DFT results

Zr₂Ni₄GaSb(10-10) slab (P-3m1, #164), 7.1 Å thick / r2SCAN meta-GGA / surface energy 2.3 J/m2
Ag5Cu4 (Fmm2), (010) surface, 17.6 Å film / r2SCAN meta-GGA / surface energy 1.1 J/m2